DFT results

Task: estimate the optB88-vdW//rev-vdW-DF2 result for the reaction Ni(iPr-amd)2* → Ni(CH3CH(CH3)NC(CH2)NCH(CH3)CH3)(iPr-amd)* + H* on Ni/Si-terminated NiSi(111) precovered with 1.3 N(CH3)2 per nm² (1.54 nm² cell, iPr-amd: N,N'-diisopropylacetamidinate) (remark: the same calculation in rev-vdW-DF2 missed its lab check on clean surfaces' barriers; the layer rearranges into a higher form than its reference, and a lower one may exist).
Answer: forward barrier Ea,fwd, referenced to the adsorbed reactant 1.17 eV

Q: What does rev-vdW-DF2 give for the dissociation of adsorbed Ru(CH2CHCH2)2 into adsorbed Ru(CH2CHCH2)(CH2CHCH) and H on Ru(0001) (remark: this method missed its lab check)?
A: The forward barrier Ea,fwd, referenced to the adsorbed reactant is 0.22 eV.

Q: What does rev-vdW-DF2 give for CH3CH2I(ads) → CH3CHI(ads) + H(ads) on Me-amd-precovered (2.5 nm⁻²) Ir(111) (1.61 nm² cell, Me-amd: N,N'-dimethylacetamidinate) (remark: this method missed its lab check on clean surfaces' barriers)?
A: The forward barrier Ea,fwd, referenced to the adsorbed reactant is 1.05 eV and the Ea,rev (from separately adsorbed products) is 1.36 eV.

Task: estimate the r²SCAN+rVV10//rev-vdW-DF2 result for the surface reaction HCOOH_ads → HCO_ads + OH_ads on Mo(110) with an I precoverage of 5.3 × 10¹⁴ atoms/cm² (1.12 nm² cell) (remark: the same calculation in rev-vdW-DF2 missed its lab check on clean surfaces' barriers; the layer rearranges into a higher form than its reference, and a lower one may exist).
Answer: forward barrier Ea,fwd, referenced to the adsorbed reactant 0.30 eV, Ea,rev (from separately adsorbed products) 1.65 eV and change in apparent activation energy relative to the clean surface, both measured from the gas phase 0.87 eV

Task: estimate the rev-vdW-DF2 result for the reaction CH3CH(CH3)CH3* → CH3CH(CH2)CH3* + H* on Al-terminated NiAl(100) (remark: this method missed its lab check).
Answer: forward barrier Ea,fwd, referenced to the adsorbed reactant 1.01 eV and saddle-point energy with respect to the gaseous reactant 0.63 eV

Task: estimate the r²SCAN+rVV10//rev-vdW-DF2 result for the reaction Rh(acac)(CO)2* → Rh(CH3C(O)CHC(CH2)O)(CO)2* + H* on Rh(211) precovered with 11.2 B per nm² (1.78 nm² cell, acac: acetylacetonate) (remark: the same calculation in rev-vdW-DF2 missed its lab check on clean surfaces' barriers; the surface itself rearranges; the slab's lower magnetic state isn't used).
Answer: forward barrier Ea,fwd, referenced to the adsorbed reactant 0.44 eV

Task: estimate the optB88-vdW//rev-vdW-DF2 result for the reaction Co(tmeda)Cl2* → Co(tmeda)Cl* + Cl* on Si-terminated CoSi2(111) precovered with 8.1 Cl per nm² (1.49 nm² cell, tmeda: tetramethylethylenediamine) (remark: the same calculation in rev-vdW-DF2 missed its lab check on clean surfaces' barriers; the surface itself rearranges; the barrier may be far too high, as the path may not begin at the reactant's lowest pose; only an estimate, as no saddle converged).
Answer: forward barrier Ea,fwd, referenced to the adsorbed reactant 1.98 eV

Task: estimate the optB88-vdW//rev-vdW-DF2 result for Al(CH3CH(CH2)CH3)Cl2* decomposition to Al(CH3CH(CH2)CH3)Cl* + Cl* over the Al/Ru-terminated (110) surface of RuAl (remark: the same calculation in rev-vdW-DF2 missed its lab check).
Answer: forward barrier Ea,fwd, referenced to the adsorbed reactant 0.24 eV and saddle-point energy with respect to the gaseous reactant -2.34 eV